Computed values

formula, space group, case, method, remark, CQ(⁹¹Zr) [MHz]
monoclinic ZrO2, P21/c, "Co on Zr's site, charge -1, spin 2, about C1 symmetry, nucleus: Zr with 7 O at 2.05 to 2.29 Å, 3.82 Å from the atom with the most spin", DD-PBE0 on HSE06 geometries, not checked against measurements, -26.3